Ca-Cu-In compound CaCuIn2 (No. 63) | MACE-MPA-0 (machine-learned potential) | energy of formation: -0.33 eV per atom
Pd-Ni-Zn compound PdNi2Zn3 (No. 123) | SevenNet-l3i5 (machine-learned potential) | lowest optical phonon at the zone centre (negative if imaginary): 86.87 cm⁻¹
Al4SnSiSe2 (I-4) | HSE06 hybrid DFT | shear modulus (Hill average): 31.47 GPa | Young's modulus (Hill average): 80.01 GPa | energy of mixing from Al2SiSe and Al2SnSe in the I-42d structure: 12.08 meV/atom | Poisson's ratio (Hill average): 0.271 | longitudinal speed of sound in a polycrystal: 5.412 km/s | transverse speed of sound in a polycrystal: 3.033 km/s
Ta2VO6 (C2/m) | rev-vdW-DF2+U+SOC | net moment: 0.33 μB per atom